We ran PBEsol on AsCuSiZr in P4/nmm, No. 129 and found that its average DOS within approximately ±0.2 eV of the Fermi level is 0.179 states/eV per atom.